Computed values

With PBEsol, we obtain for AlCuGeSe₄ (space group I4̄) (+2% equibiaxial strain in (100)) (remark: doubtful) an electron band mass of 0.14 m₀.

Calculations on PtSiZr (space group Pnma) with PET-MAD-S 1.6 (machine-learned potential) yield a bulk modulus K of 165 GPa.

Calculations on CoNi₂Pd (space group Pmm2) (+2.4% equibiaxial strain in (010)) with PET-OMat-S (machine-learned potential) yield a V/N of 12.5 A^3/atom.

Calculations on a sheet of MoReS2Se2 (+0.8% biaxial strain in its plane) with PBE yield a mean nearest-neighbour distance of 2.439 Å, a geometric thickness (center to center of the outermost atoms) of 3.443 Å, a minimum first-shell distance around Mo of 2.406 Å and a maximum first-shell bond length around molybdenum of 2.603 Å.